First-principles data

compound & symmetry & functional & ΔH$_f$ [eV atom⁻¹] \\
\hline
V$_6$DyP$_6$ & P6/mmm & PBE & -0.73 \\
Mn$_{17}$Sm$_2$C$_2$ & C2/m & PBE & -0.04 \\